Computed values

C54 TiSi2(001)/TaN(0001) (WC type, Ta-terminated) coincidence interface with Mn at a substitutional Si site, area per solute 1.38 nm², commensurate at 7:19 surface cells, twist angle of 4.2°, in-plane strains of -1.2% and -1.8% in TaN, lattice axes labelled a < b < c | DFT-r2SCAN (remark: this method missed its lab check; an idealized interface, with no sites tried inside the TaN; may depend strongly on the coverage; the host has moments that may be an artifact; the conductor would break within itself first) | ΔW_sep per solute atom (Rice-Wang), solute on the TaN fracture surface, negative for embrittlement 0.60 eV | change in work of separation per unit area, solute on the TaN fracture surface 0.07 J m⁻²
reactant complex for gas-phase oxidative addition of Cl2 to Pt(CH3)2(CO) to give Pt(CH3)2Cl2(CO), spin-zero state | PBE0-D3(BJ)//ωB97X-D3(BJ) (remark: not checked against measurements) | enthalpy relative to the separated reactants at 298 K -46.5 kJ/mol
one Si atom on free-standing monolayer h-BN with a four-atom hole (one N and its three neighbours) whose 6 rim atoms each carry one H | rev-vdW-DF2 on r2SCAN+rVV10 geometries (remark: r2SCAN+rVV10 missed the one such barrier measured; the atom probably desorbs more easily than it passes; assumes that the spin changes freely; partly strain, at r2SCAN+rVV10's lattice constant) | energy barrier from its landing spot through the sheet to the opposite side 1.07 eV
polar o-ZrO2 co-doped on the cation sublattice with Sc (6.25%) and W (3.12%), σ = 0, single SQS configuration, Zr29Sc2WO64 | r2SCAN+rVV10 | Bader charge of Sc (average) 2.14 e | Bader charge of Zr (average) 2.69 e | Bader charge of W (average) 3.14 e | Bader charge of O (average) -1.33 e
hydroxylated α-cristobalite SiO2(101) (single silanols, 4.9 OH/nm²), band of the antisymmetric deformation of CH3 bonded to N (8 modes per cell) at the reacting site after the step Hf-O-H* + SiH(NMe2)3 → Hf-O-SiH(NMe2)2* + HNMe2 (earlier: HfCl4 binds at O-H and loses Cl as HCl, then H2O replaces the grafted group's Cl with OH, releasing HCl (three times)), supercell cross-section 1.6 nm² | r2SCAN+rVV10 (remark: not checked against measurements; the product may have lower forms) | out-of-plane IR intensity per cell 19 km/mol
SnSe2/In2Te3 heterobilayer with polar α-In2Se3-type In2Te3, 2×2 on √3×√3 cells at 30° twist, polar layer strained to fit, change on reversing P from away from SnSe2 to toward it | rev-vdW-DF2 (remark: not checked against measurements; rough, as the gap is nearly or fully closed) | change in the electrostatic potential jump across the slab (upper minus lower vacuum) 1.259 V | average ESP shift at SnSe2 sites relative to polar-layer sites 0.471 V
HfZrO4 (Pc), Ta on Hf's site, polar orthorhombic phase, Hf and Zr in alternate (001) planes, charge -1, spin 1, about C1 symmetry, nucleus: O with 2 Zr at 2.03 to 2.17 Å and 1 Hf at 2.10 Å, 3.57 Å from the atom with the most spin | DD-PBE0 on HSE06 geometries | isotropic hyperfine parameter a for ¹⁷O -5.50 MHz | anisotropic part b of the ¹⁷O hyperfine interaction (A∥ = a_iso + 2b) -1.08 MHz | ¹⁷O NQCC 1.44 MHz | Voronoi atomic spin population ρ 0.027 electrons
monoclinic gallium(III) oxide, Cl_O-Be_Ga, net charge 0, Ga and O sites with Ga–O bond lengths of 1.84–1.87 Å (×4) and 1.84–1.94 Å (×3) respectively | DFT-r2SCAN | mean Bader charge on 2 O atoms at 3.9 Å from the defect centre -1.31 e | mean Bader charge on 2 O atoms at 4.0 Å from the defect centre -1.30 e | mean Bader charge on 2 O atoms at 5.0 Å from the defect centre -1.31 e
wurtzite gallium nitride, H_i-F_i, total magnetic moment 0 μB for q = +2 and 1 μB for q = +1 | HISS (remark: the same atoms are lower as another defect; it has rearranged away from the named sites) | ΔQ (+2/+1) 7.78 amu^½ Å | largest atomic displacement between the +2 and +1 charge states 1.01 angstrom
crystalline BAs (F-43m) containing 6.25 Sn_B impurities per hundred B sites (2.3×10²¹ cm⁻³), periodic neutral impurities, r2SCAN lattice of the undoped host, spin-orbit coupling neglected | LAK on r2SCAN geometries (remark: not checked against measurements) | theoretical band gap of the pristine host 1.714 eV
amorphous Si3N4 with one added Cr atom, energetically preferred site of each cell, arithmetic mean over cells | DD-PBE0 on r2SCAN geometries (remark: not checked against measurements; a learned potential made the glass; the guest binds to a flaw of the glass in some cells) | (3+/2+) defect level above the top of the valence band 1.08 eV | (2+/0) defect level above the top of the valence band 2.39 eV
monoclinic zirconium dioxide, Pd_Zr center, total spin moment of 2 μB in the +2 charge state and 1 μB in the +1 charge state, with a metastable structure in the +2 charge state | DD-r2SCAN (remark: the same atoms are lower as another defect; such values missed their lab check) | effective phonon frequency ħΩ for charge state +2 in the +2/+1 configuration coordinate diagram 33 meV | lattice relaxation energy in charge state +1, starting from the relaxed structure of charge state +2 1.31 eV | Huang-Rhys parameter for charge state +1, from the relaxed geometry of charge state +2 32 | effective phonon frequency ħΩ for charge state +1 in the +2/+1 configuration coordinate diagram 37 meV | PL FWHM (0 K, electron capture, initial charge +2) 0.58 eV
association complex formed by SiH2I2 and Al(CH3)2Cl in the gas phase before they exchange ligands to yield SiHClI2 and AlH(CH3)2, spin-zero state | PBE0-D3(BJ)//ωB97X-D3(BJ) (remark: not checked against measurements) | enthalpy relative to the separated reactants at 298 K -35.5 kJ/mol
near-interfacial O_i defect in the SiO2-on-Si(001) structure (model #2), 0.0 Å into the Si from interface 1, bonded to 2 Si at charge 0 | DFT-HSE06 (remark: one site in one model; shallow levels aren't counted; the defect moves or rebonds away from this site) | q for all E_F within the Si band gap 0.00 e
HfSiO4 (I41/amd), Si on Hf's site, net spin 2 μB at charge +2 and 1 μB at charge +1 | DD-r2SCAN + one-dimensional multiphonon theory with HSE06 coupling (remark: the same atoms are lower as another defect; a real capture probably passes through an excited state; the carrier moves to other atoms on the way, and a lower barrier may exist; such values missed their lab check badly, and real capture can be far faster) | σ_p(T = 300 K) for direct multiphonon capture of a hole at a defect of charge +1 4.5e-20 cm²
CHCCHC/Rh(100) | rev-vdW-DF2 | d(C_ads–Rh_surf), shortest 2.03 angstrom | length of the longest C-C bond within the adsorbed species 1.45 angstrom | d_C–H of the adsorbed species 1.10 angstrom